| Compound | Space group | Theory | Reflectance contrast between polarisations at 800 nm [points] |
|---|---|---|---|
| Na<sub>5</sub>Li<sub>2</sub>Te<sub>2</sub> | P4/nmm, No. 129 | r2SCAN | 14 |